Computed values

Compound & Space group & Method & Result \\
\hline
K2AuLiTe2 & C2/m & hybrid DFT (HSE06) & onset of strong absorption (10 per μm) 3.104 eV; reflectance at 589 nm 16.79 %; refractive index at 589 nm 2.388; extinction coefficient at 589 nm 0.000; refractive index at 193 nm 1.460; extinction coefficient at 193 nm 1.629 \\
rhombohedral CuF6Hf & R-3 & optB88-vdW & calculated band gap 0.00 eV \\